Crystal, Space group, Functional, Remark, Formation enthalpy [eV atom⁻¹], lab value
IrPt4, I4/m, r2SCAN, -, 0.05, -
PdCuIn2, Fm-3m, HSE06, -, -0.35, -
Ti3Au2Ga, P4/mmm, optB88-vdW, -, -0.44, -
calcium selenogallate, I422, PBEsol, -, -0.97, -
La6As2SbP3, C2/m, TM, doubtful: it includes the strain energy of another functional's geometry, -1.53, -
Sr2HgO2Br2, C2/m, r2SCAN+D3(BJ), -, -2.28, -
gallium monosulfide, R-3m, rev-vdW-DF2, -, -0.73, "GaS (hexagonal, P63/mmc): formation enthalpy -209.2 kJ/mol (298 K)"
SrLaIr4, F-43m, PET-OMat-S (machine-learned potential), -, -0.50, -
Sr2PtCoSi2, P-4m2, PBEsol, -, -0.64, -
Ta4Ti3, P6/mmm, HSE06, -, 0.16, -
TiPdAl, P63/mmc, PBEsol, -, -0.70, -
Cu2InSb2, P-3m1, PET-OMat-S (machine-learned potential), doubtful: it relaxed to a cell whose proportions differ from the given one's by over 8%, 0.09, -
RaBaSe2, R-3m, r2SCAN, -, -2.32, -
LaYAgAl, P4mm, r2SCAN, -, -0.38, -
YCoC2, Amm2, HSE06, doubtful: it includes the strain energy of another functional's geometry, -0.30, -
AlCrO2Cl2, Pmm2, r2SCAN+rVV10, doubtful: it includes the strain energy of another functional's geometry, -2.37, -
In3Ga2Al2Sb7, R3m, BLYP, doubtful: it includes the strain energy of another functional's geometry, -0.22, -
BiSbS2Te, P2/m, vdW-DF2, -, -0.26, -
Y3LuGa3B, Cm, PBEsol, -, -0.48, -
BeCdSe2, I-42d, PET-OMAD-S (machine-learned potential), -, -0.67, -
Ni4AuGa3, P4/mmm, OFR2, doubtful: it includes the strain energy of another functional's geometry, -0.29, -
In2Al4P3As3, P3m1, PBEsol, -, -0.38, -
SrRh2Zn, R-3m, HSE06, -, -0.38, -
Sr2HfS4, I4/mmm, PET-OMat-S (machine-learned potential), -, -1.83, -